DFT results

| Compound | System | Functional | Remark | Thermodynamic threshold energy at 0 K [eV] |
|---|---|---|---|---|
| gas-phase dissociative ionization e⁻ + Ir(C5Me5)(cod) → Ir(cod)⁺ + C5Me5 + 2 e⁻ | cod: 1,5-cyclooctadiene | ωB97M-V//ωB97X-D3(BJ) | not checked against measurements | 11.04 |
| the gas-phase dissociative ionization e⁻ + nPrSH → CH3CH2CHSH⁺ + H + 2 e⁻ | parent molecule: 1-propanethiol | ωB97M-V//ωB97X-D3(BJ) | not checked against measurements | 10.66 |
| gas-phase dissociative electron attachment e⁻ + Hf(SiMe3)Cl3 → HfCl3⁻ + SiMe3 | - | ωB97M-V//ωB97X-D3(BJ) | not checked against measurements | 1.41 |
| gas-phase ion-pair formation e⁻ + SiCl2(NHMe2) → SiCl(NHMe2)⁺ + Cl⁻ + e⁻ | - | r2SCAN-D4//ωB97X-D3(BJ) | not checked against measurements | 6.89 |